DFT results

According to HSE06, Pd2NiSi4 (C2/m, #12) (uniaxially strained by -1.6% along [100]) has a cell volume per atom of 14.6 Å^3/atom. According to HISS+SOC, ZrCuGa (P63/mmc, #194) has a cell volume per atom of 16.5 Å^3/atom. According to LDA, YFeB (P4/nmm, #129) (ε_biax = +2% in the (001) plane) has a cell volume per atom of 15.4 Å^3/atom. According to PBEsol, CoRu2Al2 (Imm2, #44) has a cell volume per atom of 13.0 Å^3/atom. At the PBEsol level, Au2Ag2Sn (C2/c, #15) shows a cell volume per atom of 18.0 Å^3/atom. According to PET-OMAD-S+D3(BJ) (machine-learned potential), Xe (P63/mmc, #194) (at 2 GPa) has a cell volume per atom of 42.4 Å^3/atom. According to PBEsol, TaSiC2 (P3m1, #156) has a cell volume per atom of 12.2 Å^3/atom. According to r2SCAN, Cd2Hg2Zn4SeS7 (Pm, #6) has a cell volume per atom of 22.9 Å^3/atom.